{"formula": "clean Ge(001)-2×1, strained by −3.0% in its plane", "case": "reaction AsH3(g) → AsH2* + H* (dissociative adsorption) at the two atoms of one dimer (bare Ge and bare Ge), 2.41 nm² cell", "xc": "transition-state theory on RPBE//r²SCAN+rVV10", "remark": "r2SCAN+rVV10 missed its lab check on barriers", "log10 of the rate of crossing the barrier in s⁻¹ (from the gas at 1 Torr, per free site, 300 °C)": -3.1, "log10 of the rate of crossing the barrier in s⁻¹ (from the gas at 1 Torr, per free site, 400 °C)": -2.3, "log10 of the rate of crossing the barrier in s⁻¹ (from the gas at 1 Torr, per free site, 500 °C)": -1.7}
{"formula": "cubic calcium fluoride", "sg": "Fm-3m", "case": "cleavage fracture on (211) planes, fluorite-type structure, cut between atomic planes 1.11 Å apart, with Ca and F outermost on both sides", "xc": "DFT-r2SCAN", "remark": "on a k-mesh that may miss the band edges", "theoretical band gap (at a rigid opening of 0.15 Å) [eV]": 7.98, "theoretical band gap (at a rigid opening of 0.3 Å) [eV]": 7.80, "theoretical band gap (at a rigid opening of 0.45 Å) [eV]": 7.55, "theoretical band gap (at a rigid opening of 0.6 Å) [eV]": 7.27, "theoretical band gap (at a rigid opening of 0.8 Å) [eV]": 6.88, "theoretical band gap (at a rigid opening of 1.05 Å) [eV]": 6.39}
{"formula": "wet-etch step in which aqueous HF₂⁻ breaks the Ge-Si bond of the SiGe cluster model Ge(OH)₃-SiH₃", "case": "3 further explicit waters, etchant at 1 mol/L, associative path", "xc": "ωB97M-V/C-PCM//B3LYP-D4", "remark": "this method missed its lab check", "Gibbs energy of the reactant complex relative to the separated reactants (25 °C) [kJ/mol]": 8.2, "Gibbs energy of the first transition state relative to the separated reactants (Ge-F forms, 25 °C) [kJ/mol]": 37.4, "Gibbs energy of the first intermediate relative to the separated reactants (adduct, 25 °C) [kJ/mol]": 15.9, "Gibbs energy of the second transition state relative to the separated reactants (Ge-Si breaks, 25 °C) [kJ/mol]": 141.7, "Gibbs energy of the second intermediate relative to the separated reactants (with the bond broken and a new group on the center, 25 °C) [kJ/mol]": 136.4, "Gibbs energy of the third transition state relative to the separated reactants (2 H transfers, 25 °C) [kJ/mol]": 156.8}
{"formula": "AlMe2Cl adsorbed on bare amorphous Al2O3", "case": "coverage 0.90 per nm², intact", "xc": "HSE06-D3//r²SCAN+rVV10", "remark": "not checked against measurements; one small patch, and a learned potential made the glass; at best metastable, as a reacted form is lower in r2SCAN+rVV10", "adsorption energy (against half a free [AlMe2Cl]2 molecule) [eV]": -2.24}
{"formula": "dissociation of adsorbed cyclo[CH₂CH₂CH₂CH₂CH₂] into cyclo[CH₂CH₂CH₂CH₂CH]* and H* on Co(0001)", "xc": "r²SCAN+rVV10//rev-vdW-DF2", "remark": "not checked against measurements", "reaction energy (each species adsorbed separately) [eV]": -0.15}
{"formula": "amorphous In-Ga-O with In:Ga = 1:1", "case": "O atom (neighbours Ga at 1.86 Å (which has 5 O), Ga at 1.88 Å (6 O), In at 2.07 Å (4 O); 3.52 Å from the defect) at an O vacancy (charge 0; the missing O was bonded to 1 In and 3 Ga; nearest metals In at 1.5 Å, Ga at 1.6 Å, Ga at 2.7 Å, Ga at 2.7 Å and Ga at 3.1 Å)", "xc": "r²SCAN ΔSCF", "remark": "not checked against measurements; a learned potential made the glass; includes a lasting rearrangement of the glass", "core-level O 1s binding-energy shift (relative to its element's mean in the defect-free film) [eV]": -0.22}
{"formula": "gas-phase dissociative ionization e⁻ + TaCl4(OtBu) → TaCl4⁺ + OtBu + 2 e⁻", "xc": "r²SCAN-D4//ωB97X-D3(BJ)", "remark": "not checked against measurements", "thermochemical threshold energy at 0 K [eV]": 11.25}
{"formula": "O_i at the asymmetric 70° GB (10 -6 -4 1)/(8 -6 -2 -9), hcp Ru", "case": "site ranked 115 of 137 from the most stable by a learned potential, 0.99 solute atoms per nm²", "xc": "DFT-r2SCAN", "remark": "not checked against measurements", "segregation energy from its most stable site in bulk Ru (negative if bound) [eV]": -0.20}
{"formula": "gas-phase reaction [Y(tBu)3]2 → 2 Y(tBu)3", "xc": "a collision-limit estimate on ωB97M-V//PBE0-D3(BJ)", "remark": "not checked against measurements", "log10 of an upper bound on the high-pressure rate constant in s⁻¹ (200 °C)": 0.7, "log10 of an upper bound on the high-pressure rate constant in s⁻¹ (300 °C)": 4.3, "log10 of an upper bound on the high-pressure rate constant in s⁻¹ (400 °C)": 6.8}
{"formula": "fluorite PtAl2(110) with one adsorbed Cl atom per cell", "case": "148 Å² surface cell", "xc": "LAK + Boltzmann transport", "remark": "the same calculation in r2SCAN missed its lab check on pure metals", "diffuseness 1 - p of electron scattering (share of drift momentum lost, 0 if specular)": 0.450, "added resistivity times thickness per surface of a thick film (averaged over current directions) [μΩ cm nm]": 6.55, "added resistivity times thickness per surface of a thick film (current along [1-10]) [μΩ cm nm]": 5.63, "added resistivity times thickness per surface of a thick film (current along [001]) [μΩ cm nm]": 7.47, "diffuse-scattering cross-section per defect [Å²]": 14.0, "rise in resistivity times thickness over the clean surface's, scaled to one defect per nm² [μΩ cm nm]": 2.04}
{"formula": "O interstitial in amorphous In-Ga-Zn-O (In:Ga:Zn = 2:3:1)", "case": "at a site where it rests at charge 0 as a peroxide ion, with O bonded to In at 2.13 Å, In at 2.19 Å, and O bonded to Ga at 2.00 Å, Zn at 2.01 Å, Fermi level at the conduction band minimum, against ½O2", "xc": "HISS", "remark": "a learned potential made the glass; not checked against measurements, and a related check on crystals missed; a single hole may be bound too weakly; one site in one model", "formation energy (charge -1) [eV]": 0.60}
{"formula": "the gas-phase dissociative ionization e⁻ + BF3(PMe3) → BF2(PMe3) + F⁺ + 2 e⁻", "xc": "B2GP-PLYP-D3(BJ)//ωB97X-D3(BJ)", "remark": "not checked against measurements", "thermochemical threshold energy at 0 K [eV]": 24.28}
{"formula": "wz-GaN:Mg,Ti with 8.33% Mg and 8.33% Ti as percentages of all cation sites", "case": "(0001) film at 0% biaxial strain, one quasi-random Ga40Mg4Ti4N48 cell", "xc": "r²SCAN+rVV10", "mean Born effective charge of Ga (perpendicular to c) [e]": 2.67, "mean Born effective charge of Ga (along c) [e]": 2.81, "mean Born effective charge of Mg (perpendicular to c) [e]": 1.86, "mean Born effective charge of Mg (along c) [e]": 2.12, "mean Born effective charge of Ti (perpendicular to c) [e]": 3.49, "mean Born effective charge of Ti (along c) [e]": 3.88}
{"formula": "C interstitial at SiO₂/4H-SiC interfaces on the two polar faces", "case": "1.0 Å into the amorphous SiO2 from interface 1, the Si face, (0001), of 4H-SiC against SiO2, bonded to 1 H + 1 O + 1 Si at charge +2, bonded to 1 O + 3 Si at charge -2", "xc": "DFT-HSE06", "remark": "one site in one model; the defect moves or rebonds away from this site; this method missed its lab check; includes rebonding", "mass-weighted displacement ΔQ between the charge states (+2/0) [amu^½ Å]": 7.4}
{"formula": "cubic scandium oxide", "case": "fluorine-for-oxygen substitution, charge -1", "xc": "DFT-r2SCAN", "remark": "such values missed their lab check", "initial-state O 1s binding-energy shift from the perfect crystal (one atom 3.1 Å from the defect's centre, the highest in value of 3 sorts there) [eV]": -0.03, "initial-state O 1s binding-energy shift from the perfect crystal (one atom 3.5 Å from the defect's centre, the lower in value of 2 sorts there) [eV]": -0.26, "initial-state O 1s binding-energy shift from the perfect crystal (one atom 3.5 Å from the defect's centre, the higher in value of 2 sorts there) [eV]": -0.08, "initial-state O 1s binding-energy shift from the perfect crystal (one atom 4.3 Å from the defect's centre) [eV]": -0.36}
{"formula": "interstitial F in a stack of orthorhombic Hf0.5Zr0.5O2 between TiN(111) electrodes with 5.6 more O per nm²", "case": "1.6 Å inside the electrode from interface 1, 6.3×10¹³ per cm²", "xc": "DFT-r2SCAN", "remark": "one site in one model; the defect moves or rebonds away from this site; not checked against measurements", "formation energy at the electrode's Fermi level (against F2 molecules) [eV]": -1.34}